Simulation summary

LDA on r2SCAN+rVV10 geometries gives Sc in place of Al paired with a vacancy of N at the 180° domain wall on (10-10) in wurtzite AlN (the zigzag inversion boundary IDB*, charge +1, defect at (0.333, 0.667, 0) and (-0.333, 0.333, 0) of the non-polar parent's cell, one defect per 93 Å² of wall, wall moving held flat) (remark: not checked against measurements; uncorrected for its images' field, which can attract the wall) a highest overall energy barrier for domain-wall motion past the defect in the easier direction of 3.288 eV and a highest overall energy barrier for domain-wall motion past the defect in the harder direction of 3.321 eV. LDA on r2SCAN+rVV10 geometries gives a vacancy of Al paired with O in place of N at the 180° domain wall on (21-30) in wurtzite AlN (an IDB* with a kink every 2½ cells, whose step moves those kinks, charge -2, defect at (0.333, 0.667, 0) and (-0.333, 0.333, 0) of the non-polar parent's cell, one defect per 82 Å² of wall) (remark: not checked against measurements; uncorrected for its images' field, which can attract the wall) a highest overall energy barrier for domain-wall motion past the defect in the easier direction of 1.646 eV and a highest overall energy barrier for domain-wall motion past the defect in the harder direction of 1.735 eV. HSE06 on r2SCAN+rVV10 geometries gives Y in place of Hf at the 180° domain wall on (110) in polar orthorhombic (Pca21) Hf0.5Zr0.5O2 (with the tetragonal pattern reversed and the polar layers in register, cations ordered in planes that alternate along c, charge -1, defect at (0, 0, 0) of the non-polar parent's cell, one defect per 74 Å² of wall, wall moving with oxygen crossing the cation plane) (remark: not checked against measurements; depends on the cell's width; uncorrected for its images' field, which can attract the wall) a highest overall energy barrier for domain-wall motion past the defect in the easier direction of 0.365 eV and a highest overall energy barrier for domain-wall motion past the defect in the harder direction of 0.408 eV. r2SCAN+rVV10 predicts that the B_Ga–Sc_Ga complex at a (10-10)-oriented 180° domain wall in wurtzite-phase GaN (IDB*-type inversion domain wall (zigzag), defect in the 0 charge state at (0.333, 0.667, 0) and (-0.333, 0.333, -0.5) of the non-polar reference cell, areal defect density 1/99 Å⁻², flat-wall migration) (remark: not checked against measurements) has a highest overall energy barrier for domain-wall motion past the defect in the easier direction of 3.643 eV, a highest overall energy barrier for domain-wall motion past the defect in the harder direction of 3.723 eV and a domain-wall motion barrier without the defect, for the same wall area of 3.439 eV. PBEsol on r2SCAN+rVV10 geometries gives an interstitial O at the 180° domain wall on (010) in polar orthorhombic (Pca21) Hf0.5Zr0.5O2 (tetragonal distortion pattern retained, polar layers in registry, cations ordered in alternating (001) planes, q = -2, defect at fractional coordinates (0, 0, 0.5) of the nonpolar parent, 53 Å² of wall per defect, wall migration without O atoms leaving their cation tetrahedra) (remark: not checked against measurements; the defect partly reverses its neighbours; the defect changes its form as the wall passes; a layer can be half reversed, so the wall's places are only nominal; the extra O can hold its layer partly reversed; the wall slides freely from some places; uncorrected for its images' field, which can attract the wall) a highest overall energy barrier for domain-wall motion past the defect in the easier direction of 0.463 eV and a highest overall energy barrier for domain-wall motion past the defect in the harder direction of 0.485 eV. r2SCAN+rVV10 gives the Mg_Al–Hf_Al complex at a (10-10)-oriented 180° domain wall in wurtzite-phase AlN (IDB*-type inversion domain wall (zigzag), defect in the 0 charge state at (0.333, 0.667, 0) and (-0.667, -0.333, 0) of the non-polar reference cell, areal defect density 1/93 Å⁻², flat-wall migration) (remark: not checked against measurements) a highest overall energy barrier for domain-wall motion past the defect in the easier direction of 3.243 eV, a highest overall energy barrier for domain-wall motion past the defect in the harder direction of 3.307 eV and a domain-wall motion barrier without the defect, for the same wall area of 3.109 eV. LDA on r2SCAN+rVV10 geometries predicts that Ce in place of Hf at the 180° domain wall on (100) in polar orthorhombic (Pca21) Hf0.5Zr0.5O2 (with the tetragonal pattern reversed and the polar layers in register, cations ordered in planes that alternate along c, charge 0, defect at (0, 0, 0) of the non-polar parent's cell, one defect per 51 Å² of wall, wall moving with oxygen crossing the cation plane) (remark: not checked against measurements; the wall slides freely from some places) has a highest overall energy barrier for domain-wall motion past the defect in the easier direction of 0.369 eV and a highest overall energy barrier for domain-wall motion past the defect in the harder direction of 0.409 eV. HSE06 on r2SCAN+rVV10 geometries gives yttrium replacing zirconium paired with a vacancy of oxygen at the 180-degree domain wall on (010) in polar orthorhombic (Pca21) ZrO2 (opposite sign of tetragonal distortion in the two domains, no polar-layer offset, local Pbca structure, defect of charge +1 at fractional coordinates (0, 0, 0) and (-0.25, -0.25, -0.25) of the paraelectric parent, 3-coordinated oxygen site, wall area 54 Å² per defect, oxygen crosses the cation plane as the wall moves) (remark: not checked against measurements; a lower path may be missing; a well on the path isn't counted; uncorrected for its images' field, which can attract the wall) a highest overall energy barrier for domain-wall motion past the defect in the easier direction of 0.892 eV and a highest overall energy barrier for domain-wall motion past the defect in the harder direction of 1.568 eV. HSE06 on r2SCAN+rVV10 geometries predicts that yttrium replacing hafnium paired with a vacancy of oxygen at the 180-degree domain wall on (010) in polar orthorhombic (Pca21) HfO2 (opposite sign of tetragonal distortion in the two domains, no polar-layer offset, local Pbca structure, defect of charge +1 at fractional coordinates (0, 0, 0) and (-0.25, -0.25, -0.25) of the paraelectric parent, 3-coordinated oxygen site, wall area 53 Å² per defect, oxygen crosses the cation plane as the wall moves) (remark: not checked against measurements; a well on the path isn't counted; uncorrected for its images' field, which can attract the wall) has a highest overall energy barrier for domain-wall motion past the defect in the easier direction of 1.048 eV and a highest overall energy barrier for domain-wall motion past the defect in the harder direction of 1.709 eV. HSE06 on r2SCAN+rVV10 geometries predicts that lanthanum replacing hafnium paired with a vacancy of oxygen at the 180-degree domain wall on (110) in polar orthorhombic (Pca21) HfO2 (with the tetragonal pattern reversed and the polar layers in register, charge +1, defect at (0, 0, 0) and (0.25, -0.25, 0.25) of the non-polar parent's cell, 3-fold O site, one defect per 73 Å² of wall, wall moving with oxygen crossing the cation plane) (remark: not checked against measurements; the wall slides freely from some places; depends on the cell's width; uncorrected for its images' field, which can attract the wall) has a highest overall energy barrier for domain-wall motion past the defect in the easier direction of 1.518 eV and a highest overall energy barrier for domain-wall motion past the defect in the harder direction of 1.519 eV. r2SCAN on r2SCAN+rVV10 geometries predicts that the B_Al–Sc_Al complex at a (11-20)-oriented 180° domain wall in wurtzite-phase AlN (armchair wall between inversion domains, defect charge 0, coordinates (0.333, 0.667, 0) and (-0.667, -0.333, 0) referred to the nonpolar parent cell, one complex in 107 Å² of wall, propagation under a planar-wall constraint) (remark: not checked against measurements) has a highest overall energy barrier for domain-wall motion past the defect in the easier direction of 2.304 eV, a highest overall energy barrier for domain-wall motion past the defect in the harder direction of 2.304 eV and a domain-wall motion barrier without the defect, for the same wall area of 2.048 eV. LDA on r2SCAN+rVV10 geometries predicts that a vacancy of Ga paired with O in place of N at the 180° domain wall on (21-30) in wurtzite GaN (an IDB* with a kink every 2½ cells, whose step moves those kinks, charge -2, defect at (0.333, 0.667, 0) and (-0.333, 0.333, 0) of the non-polar parent's cell, one defect per 87 Å² of wall) (remark: not checked against measurements; uncorrected for its images' field, which can attract the wall) has a highest overall energy barrier for domain-wall motion past the defect in the easier direction of 1.807 eV and a highest overall energy barrier for domain-wall motion past the defect in the harder direction of 1.927 eV. LDA on r2SCAN+rVV10 geometries predicts that lanthanum replacing hafnium paired with a vacancy of oxygen at the 180-degree domain wall on (100) in polar orthorhombic (Pca21) Hf0.5Zr0.5O2 (with the tetragonal pattern reversed and the polar layers in register, cations ordered in planes that alternate along c, charge +1, defect at (0, 0, 0) and (0.25, -0.25, 0.25) of the non-polar parent's cell, 3-fold O site, one defect per 51 Å² of wall, wall moving with oxygen crossing the cation plane) (remark: not checked against measurements; the defect changes its form as the wall passes; a layer can be half reversed, so the wall's places are only nominal; the defect's form is only metastable; the wall slides freely from some places; a well on the path isn't counted; uncorrected for its images' field, which can attract the wall) has a highest overall energy barrier for domain-wall motion past the defect in the easier direction of 1.435 eV and a highest overall energy barrier for domain-wall motion past the defect in the harder direction of 1.443 eV. LDA on r2SCAN+rVV10 geometries predicts that Mg_Ga–O_N pair at the 180° (21-30) domain wall in wurtzite GaN (IDB* domain wall, kink-to-kink distance 2½ cells, step carried by the kinks already present, charge 0, two-site defect at (0.333, 0.667, 0) and (-0.333, 0.333, 0) of the nonpolar parent unit cell, planar defect density of 1 per 87 Å² of wall) (remark: not checked against measurements) has a highest overall energy barrier for domain-wall motion past the defect in the easier direction of 1.427 eV, a highest overall energy barrier for domain-wall motion past the defect in the harder direction of 1.463 eV and a domain-wall motion barrier without the defect, for the same wall area of 1.146 eV. HSE06 on r2SCAN+rVV10 geometries gives paired Mg_Al and V_N at the 180° DW on (10-10) in wz-AlN (IDB*-type inversion domain wall (zigzag), defect in the +2 charge state at (0.333, 0.667, 0) and (-0.333, 0.333, 0) of the non-polar reference cell, areal defect density 1/93 Å⁻², flat-wall migration) (remark: not checked against measurements; uncorrected for its images' field, which can attract the wall) a highest overall energy barrier for domain-wall motion past the defect in the easier direction of 3.647 eV and a highest overall energy barrier for domain-wall motion past the defect in the harder direction of 3.981 eV. r2SCAN on r2SCAN+rVV10 geometries gives Si in place of Al paired with C in place of N at the 180° domain wall on (10-10) in wurtzite AlN (the zigzag inversion boundary IDB*, charge 0, defect at (0.333, 0.667, 0) and (-0.333, 0.333, 0) of the non-polar parent's cell, one defect per 93 Å² of wall, wall moving held flat) (remark: not checked against measurements) a highest overall energy barrier for domain-wall motion past the defect in the easier direction of 3.416 eV, a highest overall energy barrier for domain-wall motion past the defect in the harder direction of 3.470 eV and a domain-wall motion barrier without the defect, for the same wall area of 3.110 eV.